Computed values

Task: estimate the PBEsol result for Si: silicon with 3 C, 1 O and 1 H added, in charge state −1, structure 7b045c.
Answer: relative energy (starting structure = 0) -0.66 eV